{"compound": "MoOSe", "space_group": "P213", "system": "(001)-oriented surface, 11.1 Å film", "method": "PBE", "remark": "doubtful: it includes the strain energy of another functional's geometry", "surface energy [J/m²]": -0.02}
{"compound": "palladium platinum cobalt oxide (Pd2PtCo3O6)", "space_group": "C2/m", "system": "(100)-oriented surface, 4.9 Å film", "method": "PBEsol", "surface energy [J/m²]": 1.84}